Compound  System  Method  Remark  Rice-Wang ΔW_sep per solute, most favorable free-surface site on either side of the fracture (< 0 embrittling) [eV]
Ru at the Σ3 (111)[11̄0] symmetric tilt grain boundary of bcc Mo  0.69 nm² per solute atom  PBEsol  only its sign in r2SCAN was checked against measurements  0.36